Computed values

clean (001)-oriented monoclinic HfO2 surface, surface O atom (bonded to 2 Hf, and to O of the adsorbate; 0.3 Å below the adsorbate-free surface's top heavy atom) beside adsorbed atomic O, adsorbed at an areal density of 0.95/nm²
functional: r2SCAN+rVV10
remark: the surface is metastable, as it has a lower form
smallest bond length d(O–Hf): 2.23 Å
max. O-Hf bond distance: 2.24 Å
distance from O to the bonded O atom of the adsorbate: 1.49 Å